Task: estimate the r2SCAN meta-GGA result for Ti diffusion in bulk bcc Mo (remark: this method missed its lab check).
Answer: ΔE_sub of Ti relative to the most stable Ti state there 0.00 eV and energy of the Ti_Mo–v_Mo pair above the most favourable Ti configuration there 3.07 eV